compound  space group  system  method  remark  result
P substituting for W at the coincidence interface of tetragonal WSi2(110) with Ta-terminated WC-type TaN(0001)  -  substituting on the most open W site, one solute atom per 0.71 nm², matched at 4:9 surface cells, rotated by 0.2°, TaN strained by 3.1% and 2.3%  r2SCAN meta-GGA  not checked against measurements; an idealized interface, with no sites tried inside the TaN  segregation energy from a substitutional site in bulk WSi2 (negative if bound) -3.76 eV
the reaction Si3H8* → SiH3SiHSiH3* + H* on Si-terminated NiSi2(111) precovered with 8.7 Cl per nm²  -  1.15 nm² cell  rev-vdW-DF2  the surface itself rearranges  Si-H distance in the transition state (breaking bond) 2.08 Å; magnitude of the transition state's imaginary frequency (rigid slab) 815 cm-1; net Bader charge on the adsorbate in the transition state -0.23 e; zero-point correction to the forward barrier -0.03 eV
amorphous oxide with a metal composition of In:Ga:Zn = 1:4:1  -  O atom (bonded to 2 In and 1 Ga; 2.70 Å from the defect) at an O vacancy holding two H (charge 0; as two H on metals; the missing O was bonded to 3 Ga; nearest metals Ga at 2.1 Å, Ga at 2.3 Å, Ga at 2.9 Å, Zn at 3.0 Å and Ga at 3.2 Å)  HSE06 on r2SCAN geometries  such values missed their lab check; a learned potential made the glass; includes a lasting rearrangement of the glass  quadrupole coupling C_Q of ¹⁷O 5.58 MHz
clean (110) facet of NiAl  -  ordered monolayer of the thiol C11H25NS (R-SH → RS* + ½ H2, R = 11-aminoundecyl), grafting density 4.33 molecules/nm², 1 per simulation cell  BEEF-vdW on rev-vdW-DF2 geometries  not checked against measurements  reaction energy per molecule (from the uncoated surface and the gas, negative if favourable) -1.62 eV; work function of the uncoated surface 4.93 eV
a-SiO2 surface, F surface density 4.1 nm⁻²  -  ligand transfer F* + SiCl3(CH3) → Cl* + SiFCl2(CH3), which hands Cl to a top Si atom (originally bonded to 3 O and 1 F), 1.45 nm² slab cell  transition-state theory on ωB97M-V//r2SCAN+rVV10  r2SCAN+rVV10 missed its lab check on barriers; one patch of a glass that a learned potential made; the surface is metastable, as it has a lower form  log10 of the rate of crossing the barrier in s⁻¹ (from the gas at 1 Torr, per free site, 150 °C) -17.6; log10 of the rate of crossing the barrier in s⁻¹ (from the gas at 1 Torr, per free site, 250 °C) -14.2; log10 of the rate of crossing the barrier in s⁻¹ (from the gas at 1 Torr, per free site, 350 °C) -11.8; log10 of the rate constant of crossing the barrier in s⁻¹ (from the adsorbed state, 150 °C) -11.9; log10 of the rate constant of crossing the barrier in s⁻¹ (from the adsorbed state, 250 °C) -7.4; log10 of the rate constant of crossing the barrier in s⁻¹ (from the adsorbed state, 350 °C) -4.4
the reaction Ir(hfac)* + O* → Ir* + CF3C(O)2CHC(CF3)O* on Ir(100)  -  hfac: hexafluoroacetylacetonate  harmonic transition-state theory on optB88-vdW//rev-vdW-DF2  the same calculation in rev-vdW-DF2 missed its lab check on barriers; only an estimate, as no saddle converged  log10 of the forward rate constant in s⁻¹ (200 °C, per site at unit coverages) -0.5; log10 of the forward rate constant in s⁻¹ (300 °C, per site at unit coverages) 2.0; log10 of the forward rate constant in s⁻¹ (400 °C, per site at unit coverages) 3.7; log10 of the backward rate constant in s⁻¹ (300 °C, per site at unit coverages) 6.3
NbN  P-6m2  Sb migration by the vacancy mechanism, on Nb's site, paired with a vacancy of Nb  r2SCAN meta-GGA  not checked against measurements  solute-vacancy binding energy (positive if they attract) 0.31 eV
the reaction Ti(C6H6)2* → Ti(C6H6)* + C6H6* on Si-terminated C54-TiSi2(111) precovered with 8.8 Si per nm²  -  1.82 nm² cell  harmonic transition-state theory on r2SCAN+rVV10//rev-vdW-DF2  the same calculation in rev-vdW-DF2 missed its lab check on clean surfaces' barriers; the search may have missed a lower arrangement of the layer; DFT didn't follow the whole path; may be too fast, as any rise to the separated fragments isn't counted  log10 of the forward rate constant in s⁻¹ (200 °C) 6.2; log10 of the forward rate constant in s⁻¹ (300 °C) 7.8; log10 of the forward rate constant in s⁻¹ (400 °C) 8.9; log10 of the reaction probability per collision from the gas (300 °C) 0.0